Calculated properties

Li10Ba2Cu19 in P-6m2, hexagonal; r²SCAN; volume per atom: 17.1 Å^3/atom
MgIn2Se2S2 in Imma; r2SCAN+rVV10; net spin moment: 0.00 μ_B/atom